Within r²SCAN molecular dynamics, the recoil ejection of SiF2 from the surface of H-capped Si₀.₅Ge₀.₅(100)-(2×1) surface (one H per dimer atom) in which 4.9 H per nm² have been exchanged for F (SiF₂ with 2 Si-Si bonds to the surface given 5.502 eV of translational energy straight out along the normal, its Si starting 3.01 Å under the highest atom, single run in a 1.22 nm² cell at 0 K) is found to have an instantaneous restoring force experienced by the SiF₂ moiety at time 13.3 fs of 2.76 eV/Å, an instantaneous restoring force experienced by the SiF₂ moiety at time 28.3 fs of 3.49 eV/Å, an instantaneous restoring force experienced by the SiF₂ moiety at time 47.8 fs of 3.09 eV/Å, an instantaneous restoring force experienced by the SiF₂ moiety at time 89.8 fs of 1.52 eV/Å, an instantaneous restoring force experienced by the SiF₂ moiety at time 269.8 fs of -0.13 eV/Å and an instantaneous restoring force experienced by the SiF₂ moiety at time 383.8 fs of -0.12 eV/Å.